Calculated properties

Formula  Symmetry  System  Method  Remark  Result
BaVNiP2  #119  +0.8% biaxial strain in the (110) plane  DFT (r2SCAN)  -  density of electronic states g(E) within roughly 0.2 eV on either side of the Fermi level 0.344 states/eV per atom; spin polarisation in the vicinity of the Fermi level 53.61 %; largest atomic spin magnetic moment 1.281 Bohr magnetons; E(ε) − E(0) 1.223 meV per atom; half-trace of the in-plane stress tensor (compression negative) 1.226 GPa
InAl2NAs2  P3m1  -  DFT (r2SCAN)  -  atomic volume 20.1 Å³ per atom
Hf2SSe2Te  #156  -  r2SCAN+D3(BJ)  -  lowest optical phonon frequency at Γ (imaginary shown as negative) 17.50 cm^-1
MgHgGe2P4  #82  -  AM05  -  heat of formation -0.19 eV per atom
HfAuCu4  #216  -1% biaxial strain in the (001) plane  DFT (r2SCAN)  -  lowest optical phonon frequency at Γ (imaginary shown as negative) 102.1 cm^-1
InB2P2Sb  #156  -  DFT (PBEsol)  -  heat of formation 0.23 eV per atom
Mg3Zn2O5  #139  +1.8% shear strain between [001] and [100]  B3LYP  -  theoretical bandgap 4.43 eV
K2TiTeO6  Fm-3m  -  LDA+U  doubtful  hole effective mass (harmonic mean over directions) 1.195 m_0